| crystal | system | functional | remark | valence band maximum of the slab's upper half relative to vacuum [eV] | CBM of the slab's upper half vs. vacuum [eV] |
|---|---|---|---|---|---|
| HF/AlN(10-10) (9.7 molecules nm⁻² adsorbed on the clean surface) | surface unit cell of 0.93 nm² | HSE06//r²SCAN+rVV10 | a rebuilt layer, which a real surface needn't reach | -7.47 | -1.91 |
| rearranged configuration of clean monoclinic HfO₂(001) after Br-for-O substitution (0.9 O nm⁻², 2 Br per O) | surface unit cell of 1.05 nm² | HSE06//r²SCAN+rVV10 | - | -8.29 | -3.05 |